DFT results

As2LaPd2Sr (P-3m1); r2SCAN; plasma energy 3.55 eV; root-mean-square Fermi velocity 6.82 ×10⁵ m/s; bulk resistivity × electron mean free path 27.2 ×10⁻¹⁶ Ω m²; smallest intraband plasma frequency 0.54 eV; Drude plasma energy (maximum over directions) 4.33 eV; resistivity–mean free path product along the best axis 18.3 ×10⁻¹⁶ Ω m²
KAmSe2 (R-3m); r2SCAN+rVV10; plasma energy 1.55 eV; root-mean-square Fermi velocity 2.04 ×10⁵ m/s; bulk resistivity × electron mean free path 47.7 ×10⁻¹⁶ Ω m²; smallest intraband plasma frequency 0.50 eV; Drude plasma energy (maximum over directions) 1.87 eV; resistivity–mean free path product along the best axis 34.3 ×10⁻¹⁶ Ω m²
B2CLa (R-3m); r2SCAN; plasma energy 3.57 eV; root-mean-square Fermi velocity 4.58 ×10⁵ m/s; bulk resistivity × electron mean free path 18.6 ×10⁻¹⁶ Ω m²; smallest intraband plasma frequency 2.65 eV; Drude plasma energy (maximum over directions) 3.96 eV; resistivity–mean free path product along the best axis 15.4 ×10⁻¹⁶ Ω m²
O8Os2Sr (C2/m); r2SCAN+rVV10; plasma energy 0.96 eV; root-mean-square Fermi velocity 1.11 ×10⁵ m/s; bulk resistivity × electron mean free path 61.2 ×10⁻¹⁶ Ω m²; smallest intraband plasma frequency 0.86 eV; Drude plasma energy (maximum over directions) 1.04 eV; resistivity–mean free path product along the best axis 52.5 ×10⁻¹⁶ Ω m²
CoSc8Zn3 (P63mc); r2SCAN; plasma energy 1.24 eV; root-mean-square Fermi velocity 1.17 ×10⁵ m/s; bulk resistivity × electron mean free path 43.3 ×10⁻¹⁶ Ω m²; smallest intraband plasma frequency 1.22 eV; Drude plasma energy (maximum over directions) 1.27 eV; resistivity–mean free path product along the best axis 35.8 ×10⁻¹⁶ Ω m²
MgNi14V (P4/mmm); r2SCAN; plasma energy 3.35 eV; root-mean-square Fermi velocity 2.25 ×10⁵ m/s; bulk resistivity × electron mean free path 13.5 ×10⁻¹⁶ Ω m²; smallest intraband plasma frequency 2.71 eV; Drude plasma energy (maximum over directions) 3.62 eV; resistivity–mean free path product along the best axis 12.6 ×10⁻¹⁶ Ω m²
NiSnTm (Pnma); r2SCAN; plasma energy 3.71 eV; root-mean-square Fermi velocity 4.64 ×10⁵ m/s; bulk resistivity × electron mean free path 17.5 ×10⁻¹⁶ Ω m²; smallest intraband plasma frequency 3.30 eV; Drude plasma energy (maximum over directions) 4.41 eV; resistivity–mean free path product along the best axis 12.1 ×10⁻¹⁶ Ω m²
B2NiTa2 (P4/mbm); r2SCAN; plasma energy 3.57 eV; root-mean-square Fermi velocity 3.42 ×10⁵ m/s; bulk resistivity × electron mean free path 14.7 ×10⁻¹⁶ Ω m²; smallest intraband plasma frequency 3.49 eV; Drude plasma energy (maximum over directions) 3.61 eV; resistivity–mean free path product along the best axis 14.2 ×10⁻¹⁶ Ω m²